DFT results

Formula  System  Theory  Atomic-sphere magnetic moment of the C at t = 4.67 fs [μB]  Atomic-sphere magnetic moment of the C at t = 10.02 fs [μB]  Atomic-sphere magnetic moment of the C at t = 16.2 fs [μB]  Atomic-sphere magnetic moment of the C at t = 22.5 fs [μB]  Atomic-sphere magnetic moment of the C at t = 28.93 fs [μB]  Atomic-sphere magnetic moment of the C at t = 37.51 fs [μB]
(0001) surface of 4H-SiC with every top-layer Si capped by a single H  recoil ejection of C from the surface, 50° off-normal (outward) kick at a random open azimuth to the C with 4 C-Si bonds to the surface, height 2.10 Å below the highest atom, 21.06 eV, one trajectory, 0.98 nm² cell, 0 K  r²SCAN molecular dynamics  0.00  0.05  0.10  0.73  0.52  0.74